Computed values

compound  symmetry  theory  energy of formation [eV/atom]
trigonal BaAg₂F₆  P-31m, No. 162  r²SCAN  -2.18
Y3Te2Se2  C2/m  r2SCAN+rVV10  -1.93
tetragonal WMnNi₁₄  P4/mmm, No. 123  r²SCAN  -0.03
rhombohedral YAu₂Zn  R-3m, No. 166  r²SCAN  -0.68
hexagonal La₆ZnSn₂  P-62m, No. 189  r²SCAN  -0.57
monoclinic K₃TlTh₂Se₆  C2/m, No. 12  r2SCAN+rVV10  -1.67
Ca7CoN6  Pbcn  r²SCAN  -0.83
monoclinic C₁₁H₁₄N₂O₂  C2/c, No. 15  r2SCAN+rVV10  -0.16